Within PBEsol, ZrO2:Mg (3.12 cat%) in the monoclinic P21/c phase with compensating V_O on 1.56% of sites (clamped to the polar phase's (111) plane at -1% biaxial strain, in its own lowest orientation, one quasi-random Zr31MgO63 cell) (remark: not checked against measurements; the monoclinic phase is strongly distorted) is found to have a relative energy with respect to the ferroelectric Pca2_1 film of 17.5 meV per formula unit.
a (110)-stacked superlattice of perovskite-structured SrTiO3 and BaZrO3 (2 and 2 cation planes in turn, stress-free, space group P2, pseudocubic axes a ≤ b) was studied in LDA (remark: not checked against measurements; omits the quantum motion that keeps real SrTiO3 non-polar), where its mean polar off-centring of titanium along the a axis equals 0.000 Å, its mean Ti polar displacement along the b axis equals 0.000 Å and its polar displacement parallel to c averaged over titanium sites equals 0.175 Å.
An O atom (neighbours Ga at 1.85 Å (which has 4 O), Zn at 1.91 Å (4 O), In at 2.14 Å (5 O)) in amorphous In-Ga-Zn oxide (In:Ga:Zn = 4:2:3) (defect-free, quenched sample 3, 1 eV broadening, energy scale calibrated to ZnO's measured peak) was studied in r²SCAN with a full core hole (remark: such values missed their lab check; a learned potential made the glass), where its O K-edge absorption onset at a cross section of 0.25 Mb equals 532.16 eV, its centre of gravity of the oxygen K-edge X-ray absorption spectrum over 528–548 eV equals 538.51 eV, its energy position of peak 1 of 3 in the O K-edge X-ray absorption near-edge structure equals 534.2 eV, its O K-edge XAS peak position (peak 2 of 3) equals 538.3 eV and its O K-edge XAS peak energy E_peak (3rd of 3) equals 540.5 eV.
lithium niobate [R3c] (LiNbO3-type structure, in biaxial tension in (0001), equal strains in the plane, free along its normal) was studied in r2SCAN, where its minimum acoustic tensor eigenvalue ρv² under 4% biaxial strain equals 22.6 GPa.
The reaction MoCl5 → MoCl4* + Cl* at a full inhibitor layer of hexafluoroacetylacetone (enol) (bound by Hhfac + OH* → C5HO2F6* + H2O; 2.7 per nm²), less one molecule per cell, on amorphous Al2O3 with 7.2 OH per nm² (1.11 nm² cell) was studied in r²SCAN+rVV10 (remark: one patch of a glass that a learned potential made; the slab has a lower form), where its reacting Mo-O distance at the transition state equals 2.07 Å, its reacting Cl-Al distance at the transition state equals 2.73 Å, its reacting Mo-Cl distance at the transition state equals 2.43 Å and its reacting O-Al distance at the transition state equals 1.84 Å.
A C atom (in C4H12NO3Si; bonded to 2 H, O and N) of the adsorbed product of the step O-SiMe2(NMe2)* + O3 → O-SiMe2(NMeCH2-OOOH)* (earlier: SiMe2(NMe2)2 binds at O-H and loses NMe2 as HNMe2) on α-cristobalite SiO2(101) slab with single (Q3) silanols at a coverage of 4.9 nm⁻² (coverage 0.61 per nm²) was studied in r²SCAN ΔSCF on r²SCAN+rVV10 geometries (remark: its lab check passed, but had no case like this; the product may have lower forms), where its C 1s binding energy (referenced to the vacuum level of the adsorbate-free surface, calibrated to one measured line) equals 293.33 eV.
Within scalar-relativistic r²SCAN, an isolated pair of neutral Al and Re atoms (lowest electronic state found, the interaction energy over the bare nuclei's repulsion) (remark: not checked against measurements) is found to have a screening function φ(0.25 Å) of 0.163, a screening function φ(0.3 Å) of 0.125, a screening function φ(0.35 Å) of 0.0973, a screening function φ(0.4 Å) of 0.0774, a screening function φ(0.45 Å) of 0.0622 and a screening function φ(0.5 Å) of 0.0500.
Within rev-vdW-DF2, the formation of C* and OH* from CH* and O* on the Mo(321) facet is found to have a C-H bond length in the transition state (breaking bond) of 1.47 Å, a length of the forming H-O bond in the transition state of 1.20 Å, a ν_imag of the transition state (magnitude, slab frozen) of 1461 cm-1, a total net Bader charge of the adsorbed species in the TS geometry of -1.80 e and a ZPE correction to Ea,fwd of -0.10 eV.